At the PBEsol level, murdochite-type MnMg6O8 (-0.5% [001] uniaxial strain) shows a net magnetic moment μ of 0.20 μB per atom.

At the PET-OMAD-S+D3(BJ) (machine-learned potential) level, NbSI2 (space group C2) (remark: doubtful: it relaxed to a cell whose proportions differ from the given one's by over 8%) shows an atomic volume of 28.0 A^3/atom.

At the LDA level, HfSn2Se6 (space group C2/m) (remark: doubtful: the gap is so narrow that the bands may be crossed or inverted) shows a calculated E_gap of 0.10 eV.

At the PET-OMat-S (machine-learned potential) level, SnCd2HgS4 (space group I-42m) shows an atomic volume of 28.3 A^3/atom.